DFT results

DFT (PBEsol) predicts that NaIn<sub>3</sub>P<sub>2</sub>Te<sub>2</sub> [No. 115] (-2% (001) biaxial strain) has a lowest zone-centre optic mode frequency (negative when imaginary) of 16.32 cm-1.
HSE06 hybrid DFT predicts that Sr<sub>2</sub>CaPbTe<sub>4</sub> [No. 10] (+1% [001] uniaxial strain) (remark: without LO-TO splitting) has a top zone-centre optical mode of 174 cm-1.